Calculated properties

anatase-phase TiO2 with 1 Ti replaced by La and 1 O replaced by Cl in a cell of 16 formula units, lowest-energy configuration found, zero stress, space group P1, axes of the ideal anatase cell with a ≤ b by PBEsol (remark: not checked against measurements; the cell is polar, so this may be a frozen ferroelectric's response; includes local shifts around the defects) => ionic polarization calculated from formal charges 11.8 μC/cm²
amorphous gallium zinc oxide with an atomic Ga:Zn ratio of 1:2, 11 non-hydroxyl O atoms (those within 4 Å of the defect) at interstitial H (charge +1; as a hydroxyl; nearest metals Zn at 2.3 Å, Zn at 2.5 Å, Ga at 2.6 Å, Zn at 2.8 Å and Zn at 2.9 Å) by r2SCAN (remark: not checked against measurements; a learned potential made the glass; without the cell's charged background, about 0.2 eV higher per unit of positive charge) => average initial-state O 1s core-level binding energy shift relative to the same atoms in the defect-free structure 0.20 eV